Within r2SCAN meta-GGA, Y<sub>3</sub>Cu<sub>4</sub>Si<sub>4</sub> (Pmmn, orthorhombic) is found to have a ΔH<sub>f</sub> of -0.62 eV per atom.
Within DFT (PBEsol), YHfN<sub>2</sub> (R-3m, rhombohedral) is found to have a ΔH<sub>f</sub> of -1.93 eV per atom.
Within r2SCAN+rVV10, TiF<sub>6</sub> (C2/m, monoclinic) is found to have a ΔH<sub>f</sub> of -2.42 eV per atom.
CsBa4Nb5WO20 (Pmmm) was studied in r2SCAN meta-GGA, where its ΔH<sub>f</sub> equals -2.98 eV per atom.
La<sub>6</sub>Hf<sub>10</sub>SnSe<sub>6</sub>S<sub>20</sub> (C2/m, monoclinic) was studied in r2SCAN meta-GGA, where its ΔH<sub>f</sub> equals -1.93 eV per atom.
LiVMoO<sub>6</sub> (P2<sub>1</sub>/m, monoclinic) was studied in r2SCAN+rVV10, where its ΔH<sub>f</sub> equals -2.35 eV per atom.
Sc<sub>2</sub>AlN<sub>3</sub> (C2/m, monoclinic) was studied in r2SCAN meta-GGA, where its ΔH<sub>f</sub> equals -1.79 eV per atom.
Li2NiZnSb2 (Pna21) was studied in r2SCAN meta-GGA, where its ΔH<sub>f</sub> equals -0.37 eV per atom.
NbMn (Pm-3m, cubic) was studied in r2SCAN meta-GGA, where its ΔH<sub>f</sub> equals 0.02 eV per atom.
cubic pyrochlore terbium digermanate was studied in r2SCAN+rVV10, where its ΔH<sub>f</sub> equals -2.93 eV per atom.
Within r2SCAN meta-GGA, Na2PtCuSn2 (P21/m) is found to have a ΔH<sub>f</sub> of -0.32 eV per atom.
Hf2N2Te (I4/mmm) was studied in DFT (PBEsol), where its ΔH<sub>f</sub> equals -1.42 eV per atom.
Within r2SCAN meta-GGA, Sc18Co8Ga4GeSi (P4/mmm) is found to have a ΔH<sub>f</sub> of -0.43 eV per atom.
Hf<sub>26</sub>N<sub>35</sub> (C2/m, monoclinic) was studied in r2SCAN meta-GGA, where its ΔH<sub>f</sub> equals -1.81 eV per atom.
Y<sub>3</sub>PdAu (Pmc2<sub>1</sub>, orthorhombic) was studied in r2SCAN meta-GGA, where its ΔH<sub>f</sub> equals -0.74 eV per atom.
Within r2SCAN meta-GGA, Bi6UO12 (R-3) is found to have a ΔH<sub>f</sub> of -1.74 eV per atom.